Lu2ScGe2 (P4/mbm)
functional: r2SCAN
density: 8.33 g/cm^3
decomposition energy (negative if stable): 57 meV/atom
cohesive energy Ec: 4.95 eV per atom
density of states at the Fermi level: 0.67 per eV per atom

Sc3V2Si4 (P21/c)
functional: PBE
volume per atom: 16.2 Å³/atom

MnFeIn2O6 (Pc)
functional: r2SCAN
magnetization M: 0.00 μB per atom

Na4Mn2P2O (I4mm)
functional: r2SCAN
volume per atom: 17.6 Å³/atom

scandium chromate (R32)
functional: r2SCAN+U
density: 2.49 g/cm^3
decomposition energy (negative if stable): -48 meV/atom

LaHf2TaN5 (Cmcm)
functional: PBE
enthalpy of formation: -1.48 eV per atom

Tl3CdF5 (P4/nmm)
functional: r2SCAN
r2SCAN high-frequency relative permittivity: 3.85

Cu3FeS8 (P2/m)
functional: PBE
enthalpy of formation: -0.19 eV per atom